Compound  Theory  Remark  Result
Ba$_{2}$TiO$_{4}$(001) (P2$_{1}$/c) on Ag$_{2}$ZnSnS$_{4}$(110) (I$\bar{4}$2m)  r2SCAN+rVV10  -  work of separation 0.73 J m-2; shortest distance across the interface 2.26 Å; interface dipole (ID) -2.54 eV
P42/mnm NiF2(100) on R-3m CuCrO2(1-102)  r2SCAN+rVV10  -  work of separation 1.04 J m-2; shortest distance across the interface 1.99 Å; interface dipole (ID) 1.09 eV
MoP(10$\bar{1}$1) (P$\bar{6}$m2) on Ti$_{3}$O(0001) (P$\bar{3}$1c)  r2SCAN+rVV10  -  work of separation 4.72 J m-2; shortest distance across the interface 2.45 Å; contact potential difference Φ(MoP) − Φ(Ti$_{3}$O) 0.03 eV
F-43m CdS(110) on Pnma SrGd2O4(001)  r2SCAN+rVV10  -  work of separation 0.74 J m-2; shortest distance across the interface 2.19 Å; interface dipole (ID) 0.89 eV
CdSe(11$\bar{2}$0) (P6$_{3}$mc) on CaGeN$_{2}$(110) (I$\bar{4}$2d)  r2SCAN+rVV10  -  work of separation 0.93 J m-2; shortest distance across the interface 2.24 Å; interface dipole (ID) 1.51 eV
Pm-3m CoAl(110) on P-31m Li2ZrF6(10-10)  r2SCAN+rVV10  this method failed a lab check: work of separation  work of separation 0.30 J m-2
P6/mmm CoSn(10-10) on Fm-3m BaSe(100)  r2SCAN+rVV10  this method failed a lab check: work of separation  work of separation 0.78 J m-2
PtSi(101) (Pnma) on PbS(111) (Fm$\bar{3}$m)  r2SCAN+rVV10  this method failed a lab check: work of separation  work of separation 0.74 J m-2
Zr$_{5}$Te$_{6}$(10$\bar{1}$0) (P$\bar{3}$m1) on HfSi(001) (Pnma)  r2SCAN+rVV10  -  work of separation 2.11 J m-2; shortest distance across the interface 2.55 Å; contact potential difference Φ(Zr$_{5}$Te$_{6}$) − Φ(HfSi) 0.47 eV
Pt$_{3}$Si(10$\bar{1}$) (C2/m) on RuO$_{2}$(100) (P4$_{2}$/mnm)  r2SCAN+rVV10  -  work of separation 2.09 J m-2; shortest distance across the interface 1.65 Å; contact potential difference Φ(Pt$_{3}$Si) − Φ(RuO$_{2}$) -0.68 eV
LaOS(201) (Cmce) on MgF$_{2}$(100) (P4$_{2}$/mnm)  r2SCAN+rVV10  -  work of separation 0.84 J m-2; shortest distance across the interface 1.94 Å; interface dipole (ID) -1.65 eV
Co(0001) coating on MoN-terminated MoN(11$\bar{2}$0) (δ-MoN structure)  r2SCAN+rVV10  this method failed its lab check  work of separation 3.46 J m-2; min(W$_{sep}$, 2γ_metal) 3.46 J m-2; θ$_{c}$ 69 °
Fm-3m HfO2(111) on Fm-3m SrF2(111)  r2SCAN+rVV10  -  work of separation 0.64 J m-2; shortest distance across the interface 2.09 Å; interface dipole (ID) 1.13 eV
Be(0001) coating on MoSi$_{2}$(101) (molybdenum disilicide structure)  r2SCAN+rVV10  -  work of separation 2.90 J m-2; min(W$_{sep}$, 2γ_metal) 2.90 J m-2; θ$_{c}$ 63 °; interface spacing 1.74 Å
TbHg(100) (Pm$\bar{3}$m) on AlAs(110) (F$\bar{4}$3m)  r2SCAN+rVV10  this method failed a lab check: work of separation  work of separation 2.10 J m-2
YMg(100) (Pm$\bar{3}$m) on VN(100) (Fm$\bar{3}$m)  r2SCAN+rVV10  -  work of separation 2.27 J m-2; shortest distance across the interface 2.27 Å; contact potential difference Φ(YMg) − Φ(VN) -0.73 eV
I4/mmm TiGa3(001) on P4/mmm BaNb7O9(001)  r2SCAN+rVV10  -  work of separation 1.57 J m-2; shortest distance across the interface 2.14 Å; contact potential difference Φ(TiGa$_{3}$) − Φ(BaNb$_{7}$O$_{9}$) 1.32 eV
ZrTe(10$\bar{1}$0) (P$\bar{6}$m2) on BeS(110) (F$\bar{4}$3m)  r2SCAN+rVV10  this method failed a lab check: work of separation  work of separation 0.22 J m-2
Amm2 BaTiO3(010) on P4/nmm SnO(001)  r2SCAN+rVV10  -  work of separation 0.37 J m-2; shortest distance across the interface 3.27 Å; interface dipole (ID) -0.24 eV
CoSi(100) (P2$_{1}$3) on Ba$_{2}$HfS$_{4}$(001) (I4/mmm)  r2SCAN+rVV10  this method failed a lab check: work of separation  work of separation 0.99 J m-2
WSi$_{2}$(110) (I4/mmm) on Pr$_{2}$O$_{3}$(0001) (P$\bar{3}$m1)  r2SCAN+rVV10  this method failed a lab check: work of separation  work of separation 1.26 J m-2
Zn(0001) on Ga2O3(010) (β-gallia structure)  r2SCAN+rVV10  this method failed a lab check: a work of adhesion's change between two substrates  work of separation 1.26 J m-2; min(W$_{sep}$, 2γ_metal) 1.15 J m-2
Ir(111) on MoO3(100) (molybdite structure)  r2SCAN+rVV10  this method failed a lab check: a work of adhesion's change between two substrates  work of separation 0.84 J m-2; min(W$_{sep}$, 2γ_metal) 0.84 J m-2; θ$_{c}$ 135 °
Sc$_{5}$Ge$_{3}$(10$\bar{1}$0) (P6$_{3}$/mcm) on Co$_{3}$O$_{4}$(110) (Fd$\bar{3}$m)  r2SCAN+rVV10  this method failed a lab check: work of separation  work of separation 4.23 J m-2